Compound & Space group & System & Theory & Remark & Isotropic ⁸⁷Sr hyperfine coupling a [MHz] & Axial ⁸⁷Sr hyperfine coupling b (A∥ = a + 2b) [MHz] \\
\hline
HfO$_2$ & Pca2$_1$ & Sr$_{\mathrm{Hf}}$–Sr$_{\mathrm{Hf}}$ center, charge 0, spin 1, about C1 symmetry, nucleus: Sr with 8 O at 2.32 to 3.02 Å, part of the defect, 2.32 Å from the atom with the most spin & PBEsol on HSE06 geometries & the electron may be partly the host's own; the isotropic part lacks core polarization & -7.80 & -3.49 \\
HfZrO4 & Pc & C on O's site next to Sr on Hf's site, polar orthorhombic phase, Hf and Zr in alternate (001) planes, charge +1, spin 1/2, on the O site with 2 Hf and 2 Zr at a mean 2.19 Å, about C1 symmetry, nucleus: Sr with 7 O at 2.26 to 3.08 Å, part of the defect, 3.13 Å from the atom with the most spin & PBEsol on HSE06 geometries & this charge is never the stable one; the isotropic part lacks core polarization & 0.40 & -0.08 \\
tetragonal SrTiO$_3$ & I4/mcm & Au$_{\mathrm{Ti}}$, charge 0, spin 1/2, about C1 symmetry, nucleus: Sr with 12 O at 2.62 to 2.97 Å, 3.38 Å from the atom with the most spin & PBEsol on HSE06 geometries & this charge is never the stable one; some of the distortion may be the host's own; the isotropic part lacks core polarization & 0.71 & -0.03 \\